Computed values

GGA-PBEsol run on BrHSr in P4/nmm, neutral V_Br center, 24-atom supercell, elemental reference states finished: formation energy = 4.03 eV